1. detachment of N(CH₃)₂ from the Mo center of Mo(N(CH₃)₂)(NH)* yielding Mo(NH)* and N(CH₃)₂* on the Mo/N termination of β-Mo₂N(001): harmonic transition-state theory on optB88-vdW//rev-vdW-DF2 (remark: the same calculation in rev-vdW-DF2 missed its lab check on barriers; the program warned about an electronic state) base-10 logarithm of the per-site reverse rate constant in s⁻¹ at 300 °C and unit coverages 7.8
2. the reaction Ti(CH3CH(CH2)CH3)(CH3)Cl2* → Ti(CH3)Cl2* + CH3CH(CH2)CH3* on Al-terminated γ-TiAl(110): harmonic transition-state theory on RPBE//rev-vdW-DF2 (remark: may include the slab's own magnetism; the saddle has no imaginary mode on a rigid slab) base-10 logarithm of the per-site reverse rate constant in s⁻¹ at 300 °C and unit coverages 6.8
3. surface reaction SiN(CH₃)₂* → N(CH₃)₂* + Si* on the Ni-terminated δ-Ni₂Si(100) surface (axes b < a < c): harmonic transition-state theory on RPBE//rev-vdW-DF2 (remark: the surface itself rearranges) base-10 logarithm of the per-site reverse rate constant in s⁻¹ at 300 °C and unit coverages 5.7
4. SiCl₂* dissociation to SiCl* + Cl* on the Ti₅Si₃(0001) surface exposing both Si and Ti: harmonic transition-state theory on RPBE//rev-vdW-DF2 (remark: its magnetic state may differ from rev-vdW-DF2's; the program warned about an electronic state; the barrier may be too low, as DFT didn't follow the whole path; the saddle is mainly another motion than the bond's breaking) base-10 logarithm of the per-site reverse rate constant in s⁻¹ at 300 °C and unit coverages 3.0, log10 of the probability of reaction per surface impingement from the gas at 300 °C 0.0
5. dissociation of adsorbed MoI₂ into adsorbed MoI and I on Mo(110): harmonic transition-state theory on RPBE//rev-vdW-DF2 base-10 logarithm of the per-site reverse rate constant in s⁻¹ at 300 °C and unit coverages 7.8
6. reaction TiCpCl3* + H* → TiCpCl2* + HCl* on Si-terminated C49-TiSi2(021) (axes a < c < b): harmonic transition-state theory on RPBE//rev-vdW-DF2 (remark: the surface itself rearranges; only an estimate, as no saddle converged) base-10 logarithm of the per-site reverse rate constant in s⁻¹ at 300 °C and unit coverages 5.5
7. surface step SiH₃OC(CH₃)(CHC(CH₃)(O))* → SiH₂OC(CH₃)(CHC(CH₃)(O))* + H* on the Ir(211) surface: harmonic transition-state theory on r2SCAN+rVV10//rev-vdW-DF2 (remark: the same calculation in rev-vdW-DF2 missed its lab check on barriers; a pose with a barely broken bond is lower; it probably has a faster way to split; the saddle is mainly another motion than the bond's breaking) base-10 logarithm of the per-site reverse rate constant in s⁻¹ at 300 °C and unit coverages -5.6
8. reaction Ti(N(CH3)2)2* + H* → Ti(N(CH3)2)* + HN(CH3)2* on Si-terminated TiSi(210) (axes b < c < a): harmonic transition-state theory on optB88-vdW//rev-vdW-DF2 (remark: the same calculation in rev-vdW-DF2 missed its lab check on barriers; only an estimate, as no saddle converged) base-10 logarithm of the per-site reverse rate constant in s⁻¹ at 300 °C and unit coverages 6.6